Relaxed structures from a DFT study of interstitial O near the interface of monoclinic HfO2(001) on amorphous SiO2

They can include metastable forms and reference structures, such as a clean host or a free molecule. Learned potentials proposed many of the starting structures, and made any amorphous part.

A periodic cell (Hf50O179Si39), relaxed in r2SCAN:
268
Lattice="11.4649 0 0 0.1224 11.5557 0 0 0 26.6217" pbc="T T T"
O 0.54 4.064 0.038
O 2.9 8.612 0.025
O 3.487 11.315 0.046
O 10.513 1.813 0.085
O 7.965 8.835 0.104
O 1.185 6.709 0.194
O 6.174 4.157 0.302
O 2.793 2.288 0.488
O 9.665 5.292 0.526
O 0.614 9.295 0.463
O 7.476 0.274 0.565
O 5.488 7.009 0.702
Hf 5.707 11.411 0.678
Hf 3.581 6.762 0.914
Hf 10.023 9.013 0.957
Hf 0.796 2.236 1.202
Hf 7.782 4.484 1.243
Hf 9.14 0.773 1.384
Hf 4.742 3.188 1.374
Hf 2.461 10.06 1.472
Hf 0.141 5.569 1.581
O 1.23 0.293 1.709
O 3.631 4.897 1.735
Hf 6.837 7.974 1.659
O 8.338 2.683 1.816
O 5.916 9.742 1.895
O 10.662 7.361 2.007
O 5.483 1.444 2.347
O 10.139 10.659 2.357
O 0.927 3.764 2.535
O 7.761 6.158 2.455
O 3.349 8.316 2.503
O 10.842 1.729 2.73
O 8.613 8.649 2.723
O 3.876 10.961 2.739
O 6.315 4.016 2.826
O 1.687 6.255 2.823
O 8.077 0.53 3.224
O 3.564 2.854 3.217
O 10.329 5.108 3.222
O 1.338 9.678 3.17
O 5.901 7.58 3.473
Hf 0.426 11.524 3.545
Hf 7.156 2.299 3.688
Hf 2.638 4.61 3.701
Hf 9.533 6.972 3.713
Hf 4.807 9.338 3.721
Hf 3.981 1.052 4.014
Hf 8.504 10.284 4.044
Hf 1.785 7.894 4.116
Hf 10.881 3.332 4.17
Hf 6.332 5.701 4.169
O 1.94 0.821 4.374
O 8.863 3.014 4.528
O 4.344 5.389 4.47
O 6.589 10.011 4.49
O 11.257 7.49 4.602
O 10.221 11.063 4.925
O 5.86 1.328 5.029
O 1.332 3.651 5.096
O 8.238 5.981 5.122
O 3.678 8.236 5.125
O 11.402 10.246 5.122
O 4.336 10.733 5.337
O 11.177 1.602 5.439
O 6.613 3.802 5.396
O 2.095 6.049 5.416
O 9.019 8.476 5.384
O 3.599 2.051 5.894
O 10.496 4.418 5.949
O 1.452 8.765 6.003
O 8.195 11.351 5.95
O 5.971 6.606 6.053
Hf 1.592 1.73 6.296
Hf 6.242 10.989 6.326
Hf 8.479 4.1 6.351
Hf 3.937 6.362 6.378
Hf 10.898 8.553 6.418
Hf 5.307 2.768 6.717
Hf 3.114 9.643 6.745
Hf 9.843 0.538 6.779
Hf 0.787 5.04 6.787
Hf 7.706 7.381 6.798
O 2.112 11.419 7.032
O 4.36 4.542 7.147
O 6.712 9.142 7.115
O 8.953 2.31 7.197
O 11.334 6.811 7.29
O 10.8 10.296 7.629
O 6.184 1.073 7.68
O 1.646 3.341 7.719
O 8.567 5.669 7.778
O 4.008 7.959 7.768
O 4.767 10.528 7.948
O 0.084 1.282 7.993
O 6.987 3.654 8.018
O 2.443 5.917 8.057
O 9.363 8.173 8.061
O 4.257 2.44 8.547
O 1.992 9.295 8.523
O 8.781 0.121 8.556
O 11.135 4.681 8.633
O 6.662 7.047 8.684
Hf 1.07 11.104 8.881
Hf 7.862 1.911 8.952
Hf 3.308 4.213 8.992
Hf 5.654 8.814 8.956
Hf 10.223 6.491 9.104
Hf 4.678 0.611 9.302
Hf 9.363 9.851 9.348
Hf 0.142 2.887 9.398
Hf 7.079 5.222 9.449
Hf 2.481 7.552 9.466
O 2.682 0.259 9.671
O 7.381 9.535 9.738
O 9.612 2.434 9.905
O 5.078 4.901 9.876
O 0.522 7.085 9.949
O 11.238 10.121 10.198
O 6.566 0.844 10.278
O 2.006 3.177 10.318
O 8.945 5.367 10.416
O 4.417 7.734 10.402
O 5.122 10.232 10.525
O 0.444 0.982 10.568
O 7.301 3.301 10.566
O 2.818 5.6 10.662
O 9.678 7.902 10.756
O 4.295 1.626 11.087
O 2.097 8.837 11.124
O 8.955 10.952 11.148
O 11.236 3.866 11.285
Hf 2.291 1.208 11.547
O 6.699 6.122 11.535
Hf 9.196 3.621 11.617
Hf 7.048 10.454 11.617
Hf 4.694 5.92 11.654
Hf 0.102 8.241 11.729
Hf 6.109 2.188 11.827
Hf 10.736 11.533 11.845
Hf 3.841 9.462 11.913
Hf 1.538 4.591 12.053
Hf 8.405 7.028 12.391
O 7.514 8.757 12.391
O 3.015 11.141 12.36
O 4.992 3.853 12.515
O 1.453 6.874 12.595
O 11 9.834 12.718
O 9.629 1.648 12.818
O 7.198 0.659 12.9
O 2.52 2.887 12.863
O 3.996 7.708 13.021
O 7.596 3.064 13.075
O 9.341 4.939 13.108
O 5.447 10.5 13.1
O 0.691 0.665 13.156
O 10.479 7.071 13.198
O 3.275 5.389 13.305
O 4.763 1.589 13.624
Si 3.975 3.097 13.565
Si 2.704 6.883 13.617
Si 8.24 1.694 13.669
O 0.466 4.778 13.683
Si 10.576 5.581 13.96
Si 5.02 0.037 14.257
O 1.588 9.831 14.282
O 8.079 6.929 14.374
Si 0.827 11.301 14.477
O 3.849 3.491 15.082
O 2.282 7.412 15.093
O 3.913 11.019 15.094
O 10.777 11.049 15.051
O 8.196 1.663 15.292
O 6.125 0.239 15.408
O 8.935 9.145 15.541
O 10.383 5.376 15.558
Si 1.586 8.807 15.555
O 1.517 0.424 15.728
Si 8.229 7.682 15.773
O 11.497 8.661 15.959
Si 10.327 9.802 16
Si 6.879 1.381 16.25
Si 2.893 11.127 16.325
O 5.99 2.74 16.43
O 6.766 7.848 16.416
Si 4.598 3.586 16.497
O 2.416 9.608 16.71
O 4.785 5.168 16.754
O 9.057 6.946 16.992
Si 10.261 5.874 17.088
O 10.207 10.369 17.492
O 3.428 0.335 17.576
O 3.542 2.991 17.554
O 0.184 6.566 17.552
O 7.193 0.791 17.721
O 4.577 7.718 17.663
Si 6.089 8.322 17.786
Si 4.222 6.15 17.92
O 6.329 9.908 17.861
O 2.645 5.977 18.119
O 10.016 4.721 18.244
Si 3.087 1.7 18.394
O 1.509 1.705 18.709
Si 7.029 11.083 18.726
Si 1.23 6.376 18.761
Si 10.061 10.601 19.07
O 5.013 5.654 19.24
O 6.671 7.704 19.185
O 8.466 10.695 19.389
O 10.739 0.387 19.465
O 1.374 7.743 19.592
O 3.983 1.733 19.72
Si 10.73 4.404 19.7
O 0.675 5.204 19.727
Si 0.39 1.479 19.863
O 10.764 9.384 19.883
O 5.935 11.365 19.879
O 11.032 2.853 19.993
Si 6.169 6.433 20.049
O 7.416 5.461 20.321
O 1.825 10.154 20.441
Si 0.748 8.931 20.463
Si 4.827 0.78 20.705
O 9.829 4.885 20.958
O 1.187 1.018 21.221
O 5.865 1.699 21.521
O 5.485 6.819 21.477
Si 8.351 5.019 21.563
Si 2.199 11.248 21.594
O 3.806 11.55 21.58
O 5.253 4.186 21.966
O 0.564 8.471 22.011
O 7.779 3.589 22.14
Si 6.278 2.995 22.368
Si 5.047 5.687 22.551
O 8.302 6.186 22.709
O 1.712 10.594 23.02
O 3.546 5.801 23.071
Si 0.748 9.305 23.383
O 6.094 2.483 23.902
O 6 5.816 23.855
O 10.772 9.775 23.923
Si 7.391 6.589 24.005
O 10.147 0.673 24.301
O 1.711 4.653 24.341
O 7.112 8.152 24.263
O 11.238 2.963 24.399
Si 3.221 5.156 24.531
O 8.282 10.398 24.48
O 3.557 1.428 24.561
O 1.333 8.354 24.552
O 10.709 5.476 24.743
Si 9.815 10.742 24.776
Si 4.832 2.428 24.888
O 4.155 3.883 24.917
Si 0.335 4.336 25.048
Si 11.108 1.584 25.182
O 8.145 6.009 25.325
Si 7.283 9.404 25.294
O 1.149 1.05 25.63
O 3.452 6.213 25.67
O 5.952 10.184 25.722
Si 9.696 6.198 25.77
Si 2.78 1.086 25.948
O 10.159 7.706 25.988
Si 1.389 8.18 26.153
O 5.233 1.83 26.36
O 9.992 10.747 26.392

A periodic cell (Hf50O179Si39, charge +2), relaxed in r2SCAN:
268
Lattice="11.4649 0 0 0.1224 11.5557 0 0 0 26.6217" pbc="T T T"
O 10.516 1.812 0.113
O 0.551 4.046 0.05
O 2.906 8.61 0.063
O 7.955 8.844 0.119
O 3.467 11.291 0.108
O 1.196 6.703 0.198
O 6.128 4.136 0.286
O 2.793 2.259 0.521
O 0.613 9.284 0.468
O 7.484 0.249 0.611
O 9.662 5.27 0.55
Hf 5.717 11.396 0.626
O 5.516 6.988 0.718
Hf 3.605 6.762 0.881
Hf 10.024 9 0.96
Hf 0.796 2.184 1.236
Hf 7.744 4.491 1.206
Hf 9.156 0.773 1.398
Hf 4.713 3.167 1.356
Hf 2.415 10.055 1.524
Hf 0.136 5.548 1.55
O 3.605 4.895 1.741
Hf 6.831 8.006 1.669
O 1.214 0.268 1.825
O 8.319 2.695 1.801
O 5.818 9.732 1.877
O 10.661 7.337 2.013
O 5.469 1.43 2.362
O 10.139 10.676 2.411
O 0.916 3.746 2.547
O 7.747 6.159 2.453
O 3.295 8.314 2.554
O 8.626 8.652 2.714
O 10.844 1.697 2.775
O 6.29 4.021 2.807
O 1.651 6.239 2.833
O 3.797 10.936 2.85
O 3.554 2.847 3.215
O 10.331 5.092 3.229
O 1.184 9.626 3.197
O 8.135 0.557 3.266
O 5.875 7.578 3.483
Hf 7.151 2.296 3.653
Hf 2.64 4.597 3.659
Hf 9.502 6.941 3.681
Hf 4.828 9.35 3.742
Hf 0.416 11.467 3.716
Hf 4.009 1.056 4.021
Hf 8.671 10.306 4.045
Hf 10.854 3.328 4.128
Hf 6.315 5.685 4.14
Hf 1.768 7.87 4.055
O 1.97 0.883 4.44
O 6.658 10.028 4.441
O 8.861 3.018 4.51
O 4.302 5.406 4.469
O 11.207 7.549 4.612
O 5.89 1.331 5.039
O 1.319 3.64 5.124
O 8.209 5.911 5.107
O 10.502 10.498 5.054
O 3.588 8.296 5.169
O 11.167 1.454 5.361
O 6.603 3.804 5.375
O 2.036 6.116 5.43
O 8.882 8.363 5.365
O 4.427 10.756 5.384
O 1.614 10.412 5.639
O 3.616 2.101 5.9
O 8.298 11.317 5.906
O 10.506 4.381 5.956
O 5.927 6.605 6.032
O 1.281 9.002 5.951
Hf 1.601 1.864 6.252
Hf 8.489 4.06 6.326
Hf 10.681 8.606 6.344
Hf 6.336 10.959 6.272
Hf 3.908 6.359 6.362
Hf 9.91 0.426 6.692
Hf 5.343 2.78 6.699
Hf 0.753 5.101 6.79
Hf 7.652 7.317 6.771
Hf 3.234 9.7 6.779
O 8.996 2.234 7.142
O 4.356 4.55 7.135
O 6.731 9.12 7.107
O 11.308 6.893 7.251
O 2.444 0.17 7.5
O 10.9 10.267 7.649
O 6.238 1.046 7.662
O 1.649 3.377 7.73
O 8.575 5.662 7.758
O 3.997 7.959 7.76
O 0.131 1.242 7.933
O 4.841 10.501 7.934
O 7.043 3.628 7.981
O 2.433 5.919 8.045
O 9.315 8.208 8.039
O 8.833 0.062 8.536
O 2.024 9.364 8.51
O 4.388 2.491 8.567
O 11.139 4.703 8.625
O 6.657 7.024 8.681
O 2.676 0.43 8.942
Hf 7.937 1.883 8.902
Hf 5.671 8.789 8.943
Hf 0.915 11.03 8.922
Hf 3.339 4.218 8.979
Hf 10.194 6.504 9.078
Hf 4.809 0.616 9.226
Hf 0.158 2.891 9.36
Hf 7.102 5.193 9.426
Hf 2.455 7.54 9.444
Hf 9.308 9.812 9.402
O 5.089 4.942 9.843
O 7.363 9.52 9.78
O 9.653 2.406 9.88
O 0.491 7.064 9.937
O 11.198 10.092 10.242
O 6.599 0.85 10.267
O 2.027 3.143 10.32
O 8.964 5.336 10.378
O 4.4 7.78 10.386
O 0.505 0.945 10.543
O 7.313 3.289 10.523
O 5.117 10.251 10.477
O 2.819 5.614 10.642
O 9.645 7.901 10.756
O 4.213 1.546 11.001
O 2.061 8.704 11.115
O 8.948 10.927 11.199
O 11.254 3.832 11.261
O 6.712 6.135 11.521
Hf 2.216 1.376 11.646
Hf 9.188 3.612 11.593
Hf 4.707 5.951 11.627
Hf 7.007 10.465 11.645
Hf 11.548 8.182 11.748
O 2.771 11.083 11.723
Hf 6.064 2.199 11.784
Hf 3.812 9.454 11.828
Hf 10.747 11.501 11.884
Hf 1.497 4.65 12.059
O 4.986 3.908 12.418
Hf 8.364 7.046 12.438
O 7.435 8.775 12.441
O 1.45 6.814 12.632
O 11.034 9.803 12.723
O 9.607 1.611 12.802
O 7.134 0.652 12.894
O 2.509 2.984 12.92
O 7.573 3.039 13.015
O 3.991 7.697 12.97
O 5.261 10.614 13.041
O 9.308 4.923 13.088
O 0.749 0.703 13.19
O 10.458 7.043 13.198
O 3.309 5.37 13.324
O 4.752 1.716 13.537
Si 8.208 1.677 13.645
Si 3.983 3.28 13.568
Si 2.731 6.875 13.628
O 0.416 4.744 13.674
Si 10.53 5.551 13.976
Si 4.964 0.178 14.219
O 1.637 9.902 14.26
O 8.069 6.916 14.396
Si 0.814 11.336 14.525
O 10.737 11.046 14.985
O 3.748 11.351 14.979
O 3.926 3.56 15.105
O 2.328 7.459 15.076
O 8.169 1.647 15.259
O 6.053 0.284 15.386
Si 1.665 8.871 15.542
O 8.986 9.103 15.525
O 10.345 5.347 15.564
Si 8.24 7.67 15.806
O 1.383 0.422 15.854
O 0.12 8.741 15.977
Si 10.347 9.814 15.998
Si 6.866 1.39 16.249
Si 2.877 11.235 16.334
O 6.026 2.771 16.447
O 6.778 7.858 16.432
Si 4.65 3.636 16.54
O 2.563 9.661 16.646
O 4.842 5.213 16.793
O 9.065 6.929 17.01
Si 10.263 5.848 17.108
O 0.197 6.544 17.524
O 10.201 10.403 17.472
O 3.457 0.408 17.569
O 3.574 3.045 17.574
O 7.199 0.781 17.696
O 4.591 7.743 17.695
Si 6.109 8.329 17.814
O 6.361 9.912 17.864
Si 4.237 6.178 17.96
O 2.657 5.993 18.111
O 10.021 4.707 18.265
Si 3.119 1.758 18.424
O 1.544 1.755 18.734
Si 7.049 11.091 18.731
Si 1.235 6.378 18.752
Si 10.082 10.627 19.061
O 6.697 7.705 19.204
O 5.01 5.679 19.287
O 10.781 0.403 19.437
O 8.491 10.729 19.39
O 1.364 7.751 19.575
O 4.023 1.765 19.74
Si 10.743 4.405 19.725
O 0.685 5.21 19.723
Si 0.416 1.494 19.876
O 10.778 9.402 19.864
O 5.946 11.373 19.87
O 11.047 2.858 20.025
Si 6.191 6.441 20.08
O 7.431 5.46 20.35
O 1.841 10.15 20.444
Si 0.753 8.938 20.459
Si 4.849 0.782 20.714
O 9.845 4.891 20.982
O 1.204 1.013 21.23
O 5.896 1.678 21.543
O 5.519 6.823 21.517
Si 8.367 5.005 21.588
Si 2.217 11.243 21.596
O 3.822 11.552 21.578
O 5.271 4.173 21.968
O 0.561 8.481 22.01
O 7.797 3.574 22.163
Si 6.295 2.984 22.377
Si 5.06 5.671 22.558
O 8.313 6.153 22.758
O 1.734 10.59 23.027
O 3.552 5.777 23.064
Si 0.77 9.302 23.385
O 6.081 2.478 23.916
O 5.988 5.783 23.885
Si 7.381 6.55 24.034
O 10.807 9.768 23.968
O 10.149 0.666 24.332
O 1.692 4.697 24.348
O 7.12 8.118 24.285
O 11.275 2.939 24.413
Si 3.217 5.144 24.52
O 8.305 10.373 24.49
O 3.544 1.382 24.585
O 1.361 8.348 24.558
O 10.682 5.445 24.766
Si 9.832 10.73 24.797
Si 4.811 2.404 24.883
O 4.105 3.844 24.935
Si 0.335 4.325 25.059
Si 11.115 1.573 25.206
Si 7.296 9.383 25.284
O 8.116 5.975 25.38
O 1.14 1.019 25.699
O 3.48 6.201 25.663
O 5.962 10.178 25.694
Si 9.677 6.173 25.788
Si 2.776 1.054 25.977
O 10.135 7.683 26.015
Si 1.404 8.178 26.156
O 5.222 1.8 26.36
O 9.991 10.744 26.424

A periodic cell (Hf50O179Si39, charge +2), relaxed in r2SCAN:
268
Lattice="11.4649 0 0 0.1224 11.5557 0 0 0 26.6217" pbc="T T T"
O 0.52 4.071 0.03
O 10.47 1.83 0.08
O 2.871 8.634 0.069
O 7.926 8.848 0.107
O 3.427 11.31 0.083
O 1.169 6.724 0.197
O 6.105 4.155 0.292
O 2.762 2.283 0.506
O 9.638 5.281 0.539
O 0.577 9.299 0.484
O 7.432 0.251 0.609
O 5.461 7.002 0.726
Hf 5.66 11.396 0.65
Hf 3.55 6.772 0.899
Hf 9.985 9.01 0.946
Hf 0.76 2.227 1.191
Hf 7.726 4.492 1.207
Hf 9.107 0.784 1.37
Hf 4.689 3.183 1.367
Hf 2.383 10.087 1.522
Hf 0.119 5.575 1.556
O 3.583 4.903 1.75
Hf 6.81 7.992 1.653
O 1.165 0.302 1.764
O 8.276 2.687 1.793
O 5.825 9.723 1.88
O 10.622 7.352 1.999
O 5.45 1.447 2.369
O 7.731 6.161 2.448
O 10.109 10.688 2.387
O 0.894 3.764 2.529
O 3.265 8.343 2.555
O 10.792 1.744 2.724
O 8.597 8.663 2.715
O 6.275 4.026 2.812
O 1.636 6.263 2.836
O 3.824 10.958 2.779
O 3.516 2.845 3.229
O 10.308 5.107 3.224
O 8.119 0.551 3.27
O 1.218 9.722 3.257
O 5.862 7.569 3.48
Hf 0.313 11.546 3.623
Hf 7.119 2.286 3.651
Hf 2.599 4.614 3.677
Hf 9.477 6.956 3.678
Hf 4.807 9.336 3.72
Hf 3.953 1.046 4.007
Hf 10.84 3.347 4.123
Hf 6.297 5.685 4.142
Hf 1.751 7.924 4.101
Hf 8.652 10.296 4.061
O 1.916 0.779 4.406
O 6.633 10.017 4.448
O 8.833 3.03 4.497
O 4.301 5.382 4.482
O 11.206 7.538 4.569
O 5.845 1.299 5.04
O 10.518 10.54 5.034
O 1.288 3.621 5.099
O 8.194 5.916 5.105
O 3.623 8.229 5.16
O 11.123 1.458 5.326
O 4.344 10.702 5.35
O 6.57 3.768 5.38
O 2.043 6.066 5.428
O 8.928 8.372 5.373
O 3.58 2.032 5.914
O 1.34 8.976 5.91
O 8.25 11.303 5.912
O 10.479 4.381 5.95
O 5.939 6.59 6.051
Hf 1.573 1.727 6.255
Hf 8.46 4.057 6.31
Hf 10.832 8.592 6.313
Hf 6.26 10.951 6.252
Hf 3.915 6.349 6.356
Hf 9.862 0.424 6.661
Hf 5.308 2.736 6.692
Hf 3.079 9.636 6.724
Hf 0.752 5.046 6.763
Hf 7.686 7.335 6.762
O 2.1 11.429 7.048
O 8.961 2.24 7.128
O 4.351 4.51 7.146
O 6.703 9.124 7.1
O 11.311 6.849 7.248
O 10.85 10.282 7.622
O 6.233 1.042 7.67
O 1.641 3.338 7.725
O 8.562 5.654 7.758
O 3.982 7.955 7.781
O 0.054 1.293 7.94
O 4.765 10.536 7.946
O 7.007 3.621 7.989
O 9.341 8.19 8.049
O 2.434 5.894 8.053
O 8.822 0.079 8.534
O 1.936 9.259 8.501
O 4.265 2.384 8.571
O 11.129 4.691 8.616
O 6.657 7.032 8.686
Hf 0.927 11.06 8.787
Hf 7.935 1.89 8.893
Hf 5.676 8.802 8.911
Hf 3.326 4.198 8.952
Hf 10.207 6.5 9.061
Hf 4.86 0.585 9.256
Hf 0.126 2.89 9.343
Hf 7.109 5.194 9.407
Hf 2.459 7.503 9.433
Hf 9.341 9.822 9.361
O 2.728 0.332 9.57
O 7.381 9.54 9.749
O 5.09 4.893 9.839
O 9.636 2.429 9.881
O 0.508 7.038 9.962
O 11.218 10.105 10.191
O 6.622 0.85 10.286
O 2.021 3.131 10.318
O 2.594 10.643 10.331
O 8.966 5.336 10.373
O 4.444 7.762 10.413
O 0.486 0.977 10.539
O 7.311 3.295 10.542
O 5.166 10.229 10.517
O 2.834 5.583 10.659
O 9.661 7.89 10.784
O 4.266 1.532 11.104
O 2.137 8.611 11.205
O 8.98 10.902 11.201
O 11.256 3.848 11.265
O 6.723 6.108 11.517
Hf 2.248 1.483 11.559
Hf 9.19 3.623 11.592
Hf 4.736 5.87 11.624
Hf 7.046 10.456 11.627
Hf 6.109 2.194 11.827
Hf 0.095 8.155 11.763
O 2.672 10.975 11.752
Hf 10.784 11.493 11.846
Hf 3.937 9.271 11.855
Hf 1.476 4.667 12.077
Hf 8.375 7.039 12.417
O 7.375 8.74 12.414
O 5.026 3.902 12.466
O 1.481 6.781 12.678
O 11.119 9.803 12.697
O 9.648 1.583 12.809
O 7.163 0.631 12.909
O 2.524 2.99 12.892
O 7.626 3.019 13.039
O 4.069 7.602 13.015
O 5.223 10.612 13.043
O 9.3 4.951 13.082
O 0.846 0.699 13.151
O 10.484 7.047 13.214
O 3.315 5.31 13.368
O 4.791 1.734 13.587
Si 3.985 3.29 13.596
Si 8.256 1.646 13.658
O 0.398 4.728 13.694
Si 2.763 6.822 13.671
Si 10.52 5.555 13.992
Si 4.979 0.18 14.232
O 1.698 9.91 14.252
O 8.099 6.949 14.387
Si 0.863 11.347 14.496
O 10.778 11.057 14.935
O 3.759 11.381 14.997
O 3.856 3.506 15.142
O 2.375 7.467 15.094
O 8.193 1.622 15.272
O 6.084 0.247 15.388
Si 1.701 8.884 15.541
O 9.015 9.137 15.509
O 10.33 5.349 15.578
O 1.393 0.429 15.849
Si 8.264 7.707 15.796
O 0.149 8.76 15.953
Si 10.382 9.843 15.972
Si 6.874 1.375 16.246
Si 2.886 11.254 16.349
O 6.021 2.756 16.41
O 6.801 7.897 16.419
Si 4.645 3.62 16.544
O 2.583 9.677 16.655
O 4.836 5.206 16.755
O 9.086 6.971 17.007
Si 10.264 5.871 17.117
O 10.244 10.448 17.441
O 0.209 6.554 17.52
O 3.461 0.424 17.586
O 3.607 3.058 17.628
O 7.185 0.79 17.707
O 4.603 7.733 17.665
Si 6.113 8.335 17.805
Si 4.245 6.169 17.935
O 6.338 9.922 17.878
O 2.665 5.994 18.105
O 10.014 4.738 18.279
Si 3.128 1.766 18.455
O 1.549 1.772 18.743
Si 7.047 11.093 18.739
Si 1.246 6.387 18.751
Si 10.099 10.64 19.036
O 6.695 7.702 19.192
O 5.029 5.662 19.251
O 10.782 0.417 19.442
O 8.504 10.719 19.357
O 1.383 7.759 19.573
Si 10.741 4.424 19.735
O 0.685 5.226 19.725
O 4.024 1.754 19.774
O 10.795 9.407 19.826
Si 0.417 1.51 19.883
O 5.966 11.377 19.898
O 11.048 2.874 20.026
Si 6.188 6.436 20.066
O 7.432 5.464 20.348
O 1.845 10.162 20.446
Si 0.76 8.948 20.451
Si 4.858 0.776 20.746
O 9.843 4.902 20.995
O 1.209 1.026 21.234
O 5.492 6.816 21.491
O 5.899 1.678 21.574
Si 8.361 5.021 21.596
Si 2.215 11.251 21.605
O 3.825 11.544 21.601
O 5.255 4.174 21.968
O 0.546 8.496 22
O 7.787 3.594 22.177
Si 6.287 2.997 22.396
Si 5.04 5.676 22.549
O 8.298 6.181 22.751
O 1.71 10.602 23.029
O 3.536 5.79 23.065
Si 0.738 9.318 23.38
O 6.074 2.505 23.938
O 5.974 5.797 23.87
O 10.766 9.781 23.944
Si 7.36 6.575 24.026
O 10.117 0.679 24.305
O 1.672 4.702 24.335
O 7.082 8.14 24.276
O 11.228 2.968 24.389
Si 3.195 5.162 24.524
O 8.264 10.393 24.483
O 3.529 1.41 24.576
O 1.322 8.372 24.563
O 10.66 5.473 24.748
Si 9.795 10.745 24.778
Si 4.795 2.426 24.896
O 4.091 3.869 24.94
Si 0.306 4.347 25.038
Si 11.075 1.596 25.177
Si 7.256 9.403 25.282
O 8.093 6 25.371
O 1.11 1.062 25.665
O 3.44 6.218 25.67
O 5.922 10.189 25.706
Si 9.655 6.189 25.78
Si 2.745 1.08 25.959
O 10.115 7.7 26.003
Si 1.372 8.202 26.161
O 5.192 1.815 26.373
O 9.957 10.758 26.405
